Simulation summary

compound  space group  theory  magnetic moment [Bohr magnetons per atom]
Fe2Co3  I4/mmm  r²SCAN  2.27
L12 AlZr3  -  r²SCAN  0.00
cubic ZnIrZr2  Fm-3m, #225  GGA-PBEsol  0.00
tetragonal ordered ZnSe0.25S0.75  I-42m, #121  r²SCAN  0.00
orthorhombic Ta2ScC3  Immm, #71  r²SCAN  0.00
orthorhombic Zn3Co2Hf3  Cmcm, #63  r²SCAN  0.00
cubic VTa3C4  Pm-3m, #221  r²SCAN  0.00
ScZrN2  P4/mmm  r²SCAN  0.00
hexagonal TiThGe3  P63/mmc, #194  r²SCAN  0.00
orthorhombic NiHf3C  Cmcm, #63  r²SCAN  0.00
Hf2TiN2  Immm  r²SCAN  0.00
tetragonal ordered Mg0.5Zn0.5Se  I-42d, #122  r²SCAN  0.00